Calculated properties

ZrTaCSn (P-3m1) was studied in PBEsol, where its elastic constant C33 equals 265.9 GPa, its elastic constant C44 equals 115.1 GPa, its Poisson's ratio (Hill average) equals 0.263, its longitudinal speed of sound in a polycrystal equals 5.211 km/s, its transverse speed of sound in a polycrystal equals 2.954 km/s and its elastic Debye temperature equals 384.9 K.
Within r2SCAN+D3(BJ), SnPt2Se6 (P-31m) is found to have an elastic constant C33 of 22.98 GPa, an elastic constant C44 of 4.44 GPa and a Poisson's ratio (Hill average) of 0.285.
Cs4BeP2 (R-3m) was studied in LDA, where its elastic constant C33 equals 39.71 GPa, its elastic constant C44 equals 5.75 GPa, its Poisson's ratio (Hill average) equals 0.311, its longitudinal speed of sound in a polycrystal equals 2.706 km/s, its transverse speed of sound in a polycrystal equals 1.416 km/s and its elastic Debye temperature equals 142.2 K.
Within PBEsol, Ti4AgAl5 (P4/mmm) is found to have an elastic constant C33 of 156.3 GPa, an elastic constant C44 of 98.59 GPa, a Poisson's ratio (Hill average) of 0.281, a longitudinal speed of sound in a polycrystal of 6.630 km/s, a transverse speed of sound in a polycrystal of 3.659 km/s and an elastic Debye temperature of 483.6 K.
Within PBEsol, Pd3PtCd2 (P4/mmm) is found to have an elastic constant C33 of 210.0 GPa, an elastic constant C44 of 88.25 GPa, a Poisson's ratio (Hill average) of 0.347, a longitudinal speed of sound in a polycrystal of 4.334 km/s, a transverse speed of sound in a polycrystal of 2.095 km/s and an elastic Debye temperature of 279.2 K.
Within PBEsol, Sc3As2S (P-3m1) is found to have an elastic constant C33 of 158.9 GPa, an elastic constant C44 of 81.27 GPa, a Poisson's ratio (Hill average) of 0.229, a longitudinal speed of sound in a polycrystal of 6.244 km/s, a transverse speed of sound in a polycrystal of 3.701 km/s and an elastic Debye temperature of 458.2 K.
Within PBEsol, HfZn3Al3 (R-3m) is found to have an elastic constant C33 of 154.4 GPa, an elastic constant C44 of 40.64 GPa, a highest zone-centre vibration of the computed cell of 362.6 cm⁻¹, a Poisson's ratio (Hill average) of 0.245, a longitudinal speed of sound in a polycrystal of 5.129 km/s and a transverse speed of sound in a polycrystal of 2.979 km/s.
Sr3NiAl3Ge2 (P-62m) was studied in HISS, where its elastic constant C33 equals 122.5 GPa, its elastic constant C44 equals 58.28 GPa and its Poisson's ratio (Hill average) equals 0.220.
Sc3Hf5P8 (R-3m) was studied in HISS, where its elastic constant C33 equals 226.8 GPa, its elastic constant C44 equals 119.3 GPa and its Poisson's ratio (Hill average) equals 0.229.
Ti4BiN2S (P-6m2) was studied in PBEsol, where its elastic constant C33 equals 239.0 GPa, its elastic constant C44 equals 85.43 GPa, its Poisson's ratio (Hill average) equals 0.283, its longitudinal speed of sound in a polycrystal equals 6.095 km/s, its transverse speed of sound in a polycrystal equals 3.355 km/s and its elastic Debye temperature equals 469.0 K.
Ru9Ir5 (P3m1) was studied in PBEsol, where its elastic constant C33 equals 712.5 GPa, its elastic constant C44 equals 151.7 GPa and its Poisson's ratio (Hill average) equals 0.275.
Within HSE06, Sc3InN2 (P63/mmc) is found to have an elastic constant C33 of 268.2 GPa, an elastic constant C44 of 87.67 GPa and a Poisson's ratio (Hill average) of 0.199.
CaMg2Y3 (P4/mmm) was studied in PBEsol, where its elastic constant C33 equals 41.05 GPa, its elastic constant C44 equals 29.17 GPa, its Poisson's ratio (Hill average) equals 0.255, its longitudinal speed of sound in a polycrystal equals 4.281 km/s, its transverse speed of sound in a polycrystal equals 2.455 km/s and its elastic Debye temperature equals 263.0 K.
Within PBEsol, NbCu2 (P63/mmc) is found to have an elastic constant C33 of 314.3 GPa, an elastic constant C44 of 79.77 GPa, a Poisson's ratio (Hill average) of 0.314, a longitudinal speed of sound in a polycrystal of 5.655 km/s, a transverse speed of sound in a polycrystal of 2.942 km/s and an elastic Debye temperature of 413.7 K.
Within HSE06, Sc2TiSnN (P4/mmm) is found to have an elastic constant C33 of 306.6 GPa, an elastic constant C44 of 73.09 GPa and a Poisson's ratio (Hill average) of 0.264.
Within SOGGA, RbMgAgTe2 (I-4m2) is found to have an elastic constant C33 of 35.90 GPa, an elastic constant C44 of 8.95 GPa, a Poisson's ratio (Hill average) of 0.289, a longitudinal speed of sound in a polycrystal of 2.748 km/s, a transverse speed of sound in a polycrystal of 1.496 km/s and an elastic Debye temperature of 159.3 K.
Zr2Co2Al (P4/mbm) was studied in PBEsol, where its elastic constant C33 equals 192.6 GPa, its elastic constant C44 equals 70.25 GPa, its Poisson's ratio (Hill average) equals 0.349, its longitudinal speed of sound in a polycrystal equals 5.650 km/s, its transverse speed of sound in a polycrystal equals 2.717 km/s and its elastic Debye temperature equals 364.1 K.
Within PBEsol, Au5Ag6In3 (P3m1) is found to have an elastic constant C33 of 166.3 GPa, an elastic constant C44 of 32.51 GPa and a Poisson's ratio (Hill average) of 0.382.
Within PBEsol, CaPdCuGa2 (I-4m2) is found to have an elastic constant C33 of 108.7 GPa, an elastic constant C44 of 16.05 GPa, a Poisson's ratio (Hill average) of 0.411, a longitudinal speed of sound in a polycrystal of 3.898 km/s, a transverse speed of sound in a polycrystal of 1.515 km/s and an elastic Debye temperature of 194.3 K.
Within r²SCAN, Hf2Co3Al (P63/mmc) is found to have an elastic constant C33 of 324.3 GPa, an elastic constant C44 of 43.29 GPa, a Poisson's ratio (Hill average) of 0.312, a longitudinal speed of sound in a polycrystal of 5.101 km/s, a transverse speed of sound in a polycrystal of 2.667 km/s and an elastic Debye temperature of 369.8 K.
Within PBEsol, NbMoRuC (P-6m2) is found to have an elastic constant C33 of 495.4 GPa, an elastic constant C44 of 86.28 GPa, a Poisson's ratio (Hill average) of 0.311, a longitudinal speed of sound in a polycrystal of 6.752 km/s, a transverse speed of sound in a polycrystal of 3.537 km/s and an elastic Debye temperature of 500.1 K.
Within PBEsol, Mg3Ni2In2 (R-3m) is found to have an elastic constant C33 of 112.7 GPa, an elastic constant C44 of 31.44 GPa, a Poisson's ratio (Hill average) of 0.317, a longitudinal speed of sound in a polycrystal of 4.542 km/s, a transverse speed of sound in a polycrystal of 2.350 km/s and an elastic Debye temperature of 302.5 K.